First-principles data

At the PBEsol level, Li3Cu [Fm-3m, #225] (remark: without LO-TO splitting) shows a top zone-centre optical mode of 384 cm-1.
According to MS1, Mo3HfCN3 [P4mm] has a V/N of 10.6 A^3/atom.